First-principles data

crystal  symmetry  method  remark  alloy formation enthalpy from the P-3 parent compounds Li14Mn2O9 and Li14Cu2O9 [meV/atom]
Cu1 Li14 Mn1 O9  P3, No. 143  DFT-HSE06  doubtful: it includes the strain energy of another functional's geometry  13.85